Simulation summary

compound; space group; system; theory; remark; charge-state +1 relaxation volume, Fermi level pinned to the valence band edge [Å³]; relaxation volume of the defect with charge +1, electron chemical potential at the CBM [Å³]; (dE_f/dε_∥)_min over orientations, (001) biaxial strain, tension positive, q = +1, E_F = E_VBM [meV/%]; max. slope of formation energy vs. (001) biaxial tensile strain across orientational variants of the defect, q = +1, E_F = VBM [meV/%]; lowest slope of formation energy vs. tensile strain among defect orientations, uniaxial stress along [110], charge +1, Fermi level at the valence band maximum [meV/%]; strain coefficient of the formation energy (tension positive) for uniaxial loading along [110] with free lateral relaxation, most positive over orientations, charge +1, Fermi level at E_V [meV/%]
Cu2O; Pn-3m; Cl on O's site next to Na on Cu's site, in its lowest form at each charge; HSEsol; not checked against measurements; 25.9; 29.5; -54; -51; -25; -8